DFT results

1. surface reaction HCO_ads → CO_ads + H_ads on single-crystal Ir(100): harmonic transition-state theory on r2SCAN+rVV10//rev-vdW-DF2 (remark: the same calculation in rev-vdW-DF2 missed its lab check on barriers; the saddle is mainly another motion than the bond's breaking) log10 of the forward rate constant in s⁻¹ at 200 °C 5.7, log10 of the forward rate constant in s⁻¹ at 300 °C 7.2, log10 of the forward rate constant in s⁻¹ at 400 °C 8.3, log10 of the backward rate constant in site⁻¹ s⁻¹ at 300 °C and unit coverages -3.5
2. Rh(CH2CHCH2)3(a) → Rh(CH2CHCH2)2(a) + CH2CHCH2(a) on Rh(111) precovered with 3.8 × 10¹⁴ NH/cm², cell cross-section 1.57 nm^2: harmonic transition-state theory on optB88-vdW//rev-vdW-DF2 (remark: the same calculation in rev-vdW-DF2 missed its lab check on clean surfaces' barriers; only an estimate, as no saddle converged; may be too fast, as any rise to the separated fragments isn't counted) log10 of the forward rate constant in s⁻¹ at 200 °C 7.5